Simulation summary

β-W (110)/strontium pyrotantalate (010) | r2SCAN+rVV10 (remark: this method failed a lab check: work of separation) | interface separation energy: 1.81 J/m^2
Fm-3m SrF2(111) on P63/mmc CaIn2P2(0001), fit 3 | r2SCAN+rVV10 | interface separation energy: 0.442 J/m^2 | minimum distance across the interface d_min: 2.23 Å | interface dipole: -1.28 eV
Immm RbO(011) on R-3m Bi2Te2S(0001) | r2SCAN+rVV10 | interface separation energy: 0.356 J/m^2 | minimum distance across the interface d_min: 3.71 Å | interface dipole: -2.52 eV
ruthenium (0001) on top of wurtzite-structured zinc oxide (11−20) | r2SCAN+rVV10 (remark: this method failed a lab check: a work of adhesion's change between two substrates) | work of interfacial separation per unit area: 1.85 J/m^2 | work of adhesion (limited to the metal's work of cohesion): 1.85 J/m^2 | contact angle: 116 deg
Fm-3m Na2S(111) on R-3m KErS2(0001) | r2SCAN+rVV10 | interface separation energy: 0.716 J/m^2 | minimum distance across the interface d_min: 2.84 Å | interface dipole: 2.47 eV
lithium chloride (100)/Sr2Sn (001) | r2SCAN+rVV10 | interface separation energy: 0.400 J/m^2 | minimum distance across the interface d_min: 2.73 Å | interface dipole: -0.229 eV
strontium sulfide (100)/TmNiSb (100), coincidence cell 2 | r2SCAN+rVV10 | interface separation energy: 1.52 J/m^2 | minimum distance across the interface d_min: 2.54 Å | interface dipole: -1.79 eV
sodium fluoride (100)/silicon triboride (100) | r2SCAN+rVV10 | interface separation energy: 0.507 J/m^2 | minimum distance across the interface d_min: 1.48 Å | interface dipole: -2.52 eV
Pm-3m KTaO3(110) on Fm-3m ZrO2(110) | r2SCAN+rVV10 | interface separation energy: 1.79 J/m^2 | minimum distance across the interface d_min: 1.91 Å | interface dipole: 0.732 eV
Fm-3m Ag(110) on Pm-3m CoAl(110), fit 2 | r2SCAN+rVV10 | interface separation energy: 2.48 J/m^2 | minimum distance across the interface d_min: 2.57 Å | contact potential difference: -0.713 eV
platinum (110)/La2BiO2 (103), coincidence cell 4 | r2SCAN+rVV10 | interface separation energy: 2.34 J/m^2 | minimum distance across the interface d_min: 2.09 Å | contact potential difference: 1.72 eV
P-3m1 MgCl2(0001) on P63mc CdSe(10-10) | r2SCAN+rVV10 | interface separation energy: 0.151 J/m^2 | minimum distance across the interface d_min: 3.44 Å | interface dipole: -0.132 eV
cesium (110)/pentatitanium trisilicide (10-10) | r2SCAN+rVV10 | interface separation energy: 0.952 J/m^2 | minimum distance across the interface d_min: 3.62 Å | contact potential difference: -2.53 eV
thorium dioxide (111)/hexagonal silicon nitride (0001) | r2SCAN+rVV10 | interface separation energy: 2.77 J/m^2 | minimum distance across the interface d_min: 1.68 Å | interface dipole: -2.05 eV
R-3m PtCoO2(0001) on P-3m1 Ta2C(0001), fit 4 | r2SCAN+rVV10 | interface separation energy: 7.68 J/m^2 | minimum distance across the interface d_min: 2.43 Å | contact potential difference: 0.513 eV
LaOS (201)/magnesium oxide (100) | r2SCAN+rVV10 | interface separation energy: 0.638 J/m^2 | minimum distance across the interface d_min: 2.10 Å | interface dipole: 0.0349 eV
Fm-3m SrTe(100) on Fm-3m BaSe(100) | r2SCAN+rVV10 | interface separation energy: 0.847 J/m^2 | minimum distance across the interface d_min: 3.23 Å | interface dipole: 0.653 eV
calcium (111)/trititanium aluminide (0001) | r2SCAN+rVV10 | interface separation energy: 2.19 J/m^2 | minimum distance across the interface d_min: 2.97 Å | contact potential difference: -1.14 eV
aluminum phosphide (110)/copper gallium sulfide (110) | r2SCAN+rVV10 | interface separation energy: 1.89 J/m^2 | minimum distance across the interface d_min: 2.23 Å | interface dipole: -0.0602 eV
Pmmn Ag3Sn(001) on R-3c TeO3(10-11) | r2SCAN+rVV10 (remark: this method failed a lab check: work of separation) | interface separation energy: 2.21 J/m^2
tungsten diselenide (0001)/trigonal lanthanum oxide (0001) | r2SCAN+rVV10 | interface separation energy: 0.352 J/m^2 | minimum distance across the interface d_min: 3.24 Å | interface dipole: -0.0161 eV
zinc (0001)/tungsten diboride (0001) | r2SCAN+rVV10 | interface separation energy: 3.24 J/m^2 | minimum distance across the interface d_min: 2.59 Å | contact potential difference: -0.694 eV
F-43m ZnTe(111)A on R-3m Bi2GeTe4(0001), fit 2 | r2SCAN+rVV10 | interface separation energy: 0.358 J/m^2 | minimum distance across the interface d_min: 2.96 Å | interface dipole: 0.351 eV
bcc tungsten (110)/zinc metavanadate (201) | r2SCAN+rVV10 (remark: this method failed a lab check: work of separation) | interface separation energy: 2.59 J/m^2
titanium diantimonide (110)/aluminum nitride (11-20) | r2SCAN+rVV10 (remark: this method failed a lab check: work of separation) | interface separation energy: 1.20 J/m^2
magnesium oxide (100)/rhombohedral indium monoselenide (0001) | r2SCAN+rVV10 | interface separation energy: 0.296 J/m^2 | minimum distance across the interface d_min: 3.22 Å | interface dipole: -0.257 eV
Fm-3m Ar(100) on F-43m GaP(110) | r2SCAN+rVV10 | interface separation energy: 0.116 J/m^2 | minimum distance across the interface d_min: 3.45 Å | interface dipole: -0.286 eV
SrSn2As2 (0001)/barium hexafluorostannate (11-20) | r2SCAN+rVV10 (remark: this method failed a lab check: work of separation) | interface separation energy: 0.207 J/m^2
strontium hafnate (010)/germanium (100) | r2SCAN+rVV10 | interface separation energy: 1.14 J/m^2 | minimum distance across the interface d_min: 1.87 Å | interface dipole: -1.12 eV
hexagonal niobium nitride (10-10)/sodium hydride (100) | r2SCAN+rVV10 (remark: this method failed a lab check: work of separation) | interface separation energy: 0.536 J/m^2
iridium (001) on top of rutile-structured magnesium fluoride (101) | r2SCAN+rVV10 (remark: this method failed a lab check: a work of adhesion's change between two substrates) | work of interfacial separation per unit area: 0.720 J/m^2 | work of adhesion (limited to the metal's work of cohesion): 0.716 J/m^2 | contact angle: 143 deg
barium fluoride (110)/silicon carbide (110) [F-43m] | r2SCAN+rVV10 | interface separation energy: 1.37 J/m^2 | minimum distance across the interface d_min: 1.67 Å | interface dipole: -2.24 eV